MgSc2Pt2 [No. 71] was studied in PET-OMat-S (machine-learned potential), where its lowest zone-centre optic mode frequency (negative when imaginary) equals 90.44 1/cm.